Simulation summary

crystal & symmetry & case & theory & remark & total spin magnetic moment of the cell [Bohr magnetons] & largest single-site spin moment (m_max) [Bohr magnetons] \\
\hline
Ga4TeSe3 & P3m1 & Br substituting for Se (site 6 of 6), 1 in 18 & DFT (LDA) & doubtful & 0.000 & 0.000 \\
β-trigermanium tetranitride & P6_3/m & gallium substitutional on germanium, 1-in-12 replacement & DFT-PBE & doubtful: the moment doesn't fit the electron count, so bands are partly filled on this k-mesh & 0.851 & 0.177 \\
Sc2InN3 & C2/m & carbon substitutional on nitrogen (site 4 of 4), C doping level: 8.33% & DFT-PBE & doubtful: the moment doesn't fit the electron count, so bands are partly filled on this k-mesh & 0.779 & 0.188 \\
ordered Al0.5Ga0.5B2N3 & Pm & neutral vacant boron site (site 3 of 4), 24-atom simulation cell & DFT (LDA) & - & 0.968 & 0.166 \\